First-principles data

amorphous HfO2 surface bearing 6.7 OH groups per nm², MoCl5 adsorbed on a full inhibitor layer of butanethiol (bound by BuSH + OH* → C4H9S* + H2O; 3.3 per nm²), less one molecule per cell,, 1.19 nm² cell by HSE06-D3(BJ)//r2SCAN+rVV10 (remark: not checked against measurements; includes a rearrangement of the surface; one patch of a glass that a learned potential made) -> molecular adsorption energy (negative if bound) -1.84 eV